First-principles data

Pb3GeSi6 (R3m) | optB88-vdW | density of states within about 0.2 eV of the Fermi level: 0.145 states/eV per atom